reaction Hf(cyclo[CCHCHCHCH])(CH3)2(Cp)* → Hf(CH3)2(Cp)* + cyclo[CCHCHCHCH]* on Si-terminated HfSi(210) (axes b < c < a) by optB88-vdW//rev-vdW-DF2 (remark: this method puts whole depositions too far uphill; an adsorbate's ring lies on the surface, and has nearly left its metal) → reaction energy (each species adsorbed separately) -0.67 eV